Calculated properties

a Si vacancy (V_Si) near the interface of an a-SiO2 film on a-InGaZnO4 (z = 1.8 Å into amorphous SiO2, with z = 0 at interface 1) was studied in HSE06 (remark: one site in one model; a metastable level; includes a wider rearrangement of the stack; this method missed its lab check), where its defect level (0/-1) above EV of a-InGaZnO4 equals 2.27 eV.